Simulation summary

Q: What does HSE06 give for an O monovacancy near the interface of Al2O3-capped, Ga-terminated GaAs(001) (5.9 Å into the amorphous Al2O3 from interface 2, the lower cation-terminated (001) face of GaAs against Al2O3, at a site bonded to 3 Al, Fermi level at the VBM of GaAs, against O2 molecules) (remark: one site in one model; includes a wider rearrangement of the stack; a lower structure may be missing; not checked against measurements)?
A: The formation energy, charge state +2 is 3.02 eV.

Q: What does rev-vdW-DF2 give for Al(CH3)2 on Al-terminated Al3Ti(110) with 8.6 preadsorbed CH3 per nm² (1.4 nm² cell) (remark: this method missed its lab check on clean surfaces; the layer rearranges into a lower form than its reference; an adsorbed state may be short-lived; the layer is metastable)?
A: The formation energy relative to Al(s), CH4(g) and H2(g) is 3.12 eV and the E_ads − E_ads(clean surface), positive if weaker is 2.66 eV.

Task: estimate the RPBE//rev-vdW-DF2 result for OH adsorbed on the (111) face of iridium with an existing adlayer of 3.1 acac/nm² (1.61 nm² cell, acac: acetylacetonate) (remark: the same calculation in rev-vdW-DF2 missed its lab check on clean surfaces; the layer rearranges into a lower form than its reference; an adsorbed state may be short-lived; the layer has a lower arrangement that the search missed; the search may have missed a lower arrangement of the layer).
Answer: formation energy with H2O(g) and H2(g) as reference states 0.88 eV

Q: What does optB88-vdW//rev-vdW-DF2 give for the SiH2Cl/NiSi(111) adsorption system (Ni/Si-terminated, 7.8 Ni/nm² preadsorbed) (1.16 nm² cell) (remark: the same calculation in rev-vdW-DF2 missed its lab check on clean surfaces; an adsorbed state may be short-lived)?
A: The ΔE_form with SiH4, HCl and H2 gases as the energy reference is -2.48 eV and the E_ads − E_ads(clean surface), positive if weaker is -0.66 eV.

Q: What does HISS give for the O interstitial near the interfaces of a Hf0.5Zr0.5O2/SiO2/Si(001) gate stack (0.6 Å into the Si from interface 1, the upper (001) face of Si against SiO2, bonded to 2 Si at charge 0, bonded to 2 Si at charge -2, Fermi level at the VBM of Si, against O2 molecules) (remark: one site in one model; its rebonding leaves an atom further out short of a bond; not converged with the cell's size; its depth differs with its charge; not checked against measurements)?
A: The formation energy, charge state -1 is -2.54 eV and the formation energy, charge state -2 is -1.36 eV.

Q: What does optB88-vdW//rev-vdW-DF2 give for Ir(CH2CHCH) adsorbed on Si-terminated IrSi(011) (axes b < a < c) precovered with 2.5 Cl per nm² (1.57 nm² cell) (remark: the same calculation in rev-vdW-DF2 missed its lab check on clean surfaces)?
A: The formation energy relative to Ir(s), CH4(g) and H2(g) is 3.18 eV and the E_ads − E_ads(clean surface), positive if weaker is -0.14 eV.

Task: estimate the optB88-vdW//rev-vdW-DF2 result for an atomic H adsorbate on the Si termination of TaSi2(10-12) after preadsorption of Br to an areal density of 7.9 atoms/nm² (1.53 nm² cell) (remark: the same calculation in rev-vdW-DF2 missed its lab check on clean surfaces; the surface itself rearranges; the layer has a lower arrangement that the search missed; may include a further rebuilding of the surface).
Answer: formation energy with H2(g) as the reference state -0.18 eV and E_ads − E_ads(clean surface), positive if weaker 0.15 eV

Task: estimate the RPBE//rev-vdW-DF2 result for CH3CNCH3(ads) on Ni2Al3(10-11) with Al termination (remark: the same calculation in rev-vdW-DF2 missed its lab check).
Answer: ΔE_form with CH4, NH3 and H2 gases as the energy reference 3.01 eV

Q: What does r²SCAN give for Hf_Si close to the HfO2–Si(001) interface (8.1 Å into the Si from interface 2, the lower (001) face of Si against HfO2, at a site bonded to 4 Si, Fermi level at the VBM of Si, against hcp Hf and Si) (remark: one site in one model; not checked against measurements)?
A: The formation energy, charge state 0 is 2.33 eV.

Task: estimate the HISS result for N substituting for O near the a-HfO2/a-InGaZn4O7 interface (4.0 Å into the amorphous InGaZn4O7 from interface 2, at a site bonded to 1 Ga + 2 Zn, Fermi level at the VBM of amorphous InGaZn4O7, against N2 molecules and O2 molecules) (remark: one site in one model; not checked against measurements).
Answer: formation energy, charge state +3 -1.64 eV, formation energy, charge state +1 2.42 eV and formation energy, charge state 0 4.62 eV

Task: estimate the HSE06 result for an In vacancy near the interface of Al2O3 on In-terminated InP(001) (1.2 Å into the InP from interface 1, the upper cation-terminated (001) face of InP against Al2O3, at a site bonded to 2 O + 2 P, Fermi level at the VBM of InP, against tetragonal In) (remark: one site in one model; the defect moves or rebonds away from this site; a hybrid's energy for a metal is a doubtful reference; not checked against measurements).
Answer: formation energy, charge state 0 2.28 eV

Q: What does HSE06 give for O_i point defect near the interface of a-HfO2 on a-InGaZnO4 (4.5 Å into the amorphous InGaZnO4 from interface 2, bonded to 2 O at charge +2, bonded to 1 In + 2 Zn at charge -2, Fermi level at the VBM of amorphous InGaZnO4, against O2 molecules) (remark: one site in one model; not checked against measurements)?
A: The formation energy, charge state 0 is 1.42 eV.